Calculated properties

r²SCAN gives a Zn atom (neighbours O at 1.93, 1.94, 1.97 and 2.03 Å; nearest metal Ga at 2.83 Å; 3.93 Å from the defect) at interstitial H (charge +1; as a hydroxyl; nearest metals Ga at 2.4 Å, In at 2.5 Å, In at 2.5 Å, Zn at 2.7 Å and Ga at 2.9 Å) in amorphous mixed oxide of indium, gallium and zinc in the atomic proportions 1:3:2 (remark: such values missed their lab check; a learned potential made the glass) a zinc-67 quadrupolar coupling C_Q of 16.1 MHz and a quadrupolar asymmetry of 0.66.
binary-encounter-Bethe (BEB) theory on G0W0 levels//ωB97X-D3(BJ) gives gaseous ZnMeBr (name: bromo(methyl)zinc) (remark: this method missed its lab check) a peak total electron-impact ionisation cross-section of 10.4 Å².
HSE06 ΔSCF on r²SCAN+rVV10 geometries gives a surface Si atom (bonded to 3 N; 0.1 Å below the adsorbate-free surface's top heavy atom; one of 2 alike) beside reacted SiH4 (split into SiH3 (on N) and H (on Si)) on β-Si3N4 (10-10) surface without adsorbates (coverage 0.76 × 10¹⁴ cm⁻²) (remark: its lab check passed, but had no case like this; other products may be lower) a BE(Si 2p3/2) relative to E_vac of the surface prior to adsorption (single-line experimental calibration) of 108.62 eV and a ΔEB(Si 2p3/2) relative to the substrate line of 1.19 eV.
harmonic transition-state theory on RPBE//rev-vdW-DF2 predicts that the dissociation of adsorbed HCOOH into COOH* and H* on Ir(111) bearing 1.9 hexafluoroacetylacetonate per nm² (1.61 nm² cell, hfac: hexafluoroacetylacetonate) (remark: the reactant is unbound in this method, so this means little) has a log₁₀ of the forward rate constant kf (s⁻¹) at 200 °C of 3.1, a log₁₀ of the forward rate constant kf (s⁻¹) at 300 °C of 4.7 and a log₁₀ of the forward rate constant kf (s⁻¹) at 400 °C of 5.8.